Simulation summary

N$_{2}$H$_{4}$* → 2 NH$_{2}$* on Cl-precovered Ir(111) (7.8 Cl/nm²), 1.03 nm² cell by optB88-vdW//rev-vdW-DF2 (remark: the same calculation in rev-vdW-DF2 missed its lab check on clean surfaces' barriers; the search may have missed a lower arrangement of the layer; any barrier to entering the layer is left out; the saddle is mainly another motion than the bond's breaking) => energy of the transition state relative to the gas-phase reactant -1.15 eV
reaction NiCp2* → Ni(Cp)* + (Cp)* on Ni/Si-terminated NiSi(111) precovered with 7.8 Ni per nm², 1.54 nm² cell by RPBE//rev-vdW-DF2 (remark: the top lies below the separated reactants or products) => energy of the transition state relative to the gas-phase reactant -1.05 eV